{"compound": "titanium zinc nitride Ti3ZnN", "space_group": "Cmcm", "method": "the RPA on formation and cohesion (on r2SCAN's orbitals)", "atomisation energy per atom within the random phase approximation (RPA) [eV/atom]": 4.83}
{"compound": "Ti3C2S", "space_group": "P63/mmc", "method": "the RPA on formation and cohesion (on r2SCAN's orbitals)", "atomisation energy per atom within the random phase approximation (RPA) [eV/atom]": 6.34}
{"compound": "Ta-Cr-Os compound Ta2CrOs", "space_group": "Fm-3m", "method": "the RPA on formation and cohesion (on r2SCAN's orbitals)", "atomisation energy per atom within the random phase approximation (RPA) [eV/atom]": 7.43, "RPA energy of formation ΔE_f [eV/atom]": -0.318}
{"compound": "barium magnesium oxide Ba3MgO4", "space_group": "Amm2", "method": "the RPA on formation and cohesion (on r2SCAN's orbitals)", "atomisation energy per atom within the random phase approximation (RPA) [eV/atom]": 4.72, "RPA energy of formation ΔE_f [eV/atom]": -2.65}